rev-vdW-DF2 on r2SCAN+rVV10 geometries run on vitreous GeSe, reaction Ge-Ge + H2S → Ge-SH + H-Ge of one molecule with one Ge-Ge bond, at one 2.5 Å bond picked for a low product and as typical, with the attacked Ge bonded to 3 Se and 1 Ge, and the leaving Ge to 4 Ge at angles of 82°, 107° and 112° to the bond (remark: barely checked against measurements; a learned potential made the glass; probably about 0.2 eV too low, to judge by coupled cluster on molecules) finished: transition-state energy (relative to the free gas and the empty glass) = 1.54 eV, activation barrier (from the molecule's lowest state beside the bond) = 0.70 eV